According to r2SCAN, MgLaLuO4 (Aem2) has a volume of 13 Å³/atom.